formula  case  theory  remark  result
SiO₂(101) surface (α-cristobalite) bearing 4.9 OH/nm² as single silanols  reaction O-VO(OiPr)2* + H2O + H2O → O-VO(OH)(OiPr)* + iPrOH + H2O (co-reactant's ligand exchange; following O-H* + VO(OiPr)3 → O-VO(OiPr)2* + iPrOH; the grafted V is bonded to one O of the surface), lateral cell area of 1.63 nm²  HSE06-D3(BJ)//r²SCAN+rVV10  r2SCAN+rVV10 missed its lab check on barriers; a higher saddle may lie on the way  surface reaction barrier from the adsorbed reactant, E_act 0.97 eV; apparent activation energy (TS relative to the separated reactants) -0.35 eV; energy barrier of the reverse surface reaction, from adsorbed products 0.34 eV; overall activation energy, largest rise from any state to a later one, with desorption included 1.73 eV
hydroxylated monoclinic HfO2(-111), with 2.3 terminal OH and 2.3 bridging OH per nm²  O atom (in H3OSi; bonded to H and Si, and to Hf of the surface) of the adsorbed product of the step O-SiH2(NEt2)* + H2O → O-SiH2(OH)* + HNEt2 (earlier: SiH2(NEt2)2 binds at O-H and loses NEt2 as HNEt2), coverage 0.76 per nm²  r²SCAN ΔSCF on r²SCAN+rVV10 geometries  not checked against measurements; the product may have lower forms  XPS chemical shift of O 1s vs. O bonded to 2 H in H₂O(g) -2.12 eV; initial-state contribution to the O 1s core-level shift relative to O bonded to 2 H in gas-phase H₂O 0.70 eV; final-state component ΔE_final of the O 1s shift from O bonded to 2 H in H₂O gas -2.82 eV